## 4H-silicon carbide, Ti-H pair (Ti_{Si}–H_{i}), lowest-energy structure taken separately for each charge
HSE06 results
remark: not checked against measurements
transition level above the valence band top at a hydrostatic volume change of -1.5% (+1/-1): 1.817 eV
transition level above the valence band top at a hydrostatic volume change of +1.5% (+1/-1): 1.848 eV
transition level above the valence band top at -2% biaxial strain in the (001) plane (+1/-1): 1.655 eV
transition level above the valence band top at +2% biaxial strain in the (001) plane (+1/-1): 1.794 eV
transition level above the valence band top at -1% strain under uniaxial stress along [100] in the most favourable orientation (+1/-1): 1.748 eV
transition level above the valence band top at +1% strain under uniaxial stress along [100] in the most favourable orientation (+1/-1): 1.811 eV

## adsorbate-free AlAs(001)-c(4×4)β, reaction SiH4(g) → SiH3* + H* (dissociative adsorption) at the two atoms of one dimer (bare As and bare As), site on the central dimer of its block, 1.28 nm² cell
r2SCAN+rVV10 results
remark: this method missed its lab check on barriers
activation barrier (from the adsorbed state): 1.58 eV
transition-state energy (relative to the separated reactants): 1.36 eV
overall barrier (largest rise from any state to a later one): 1.58 eV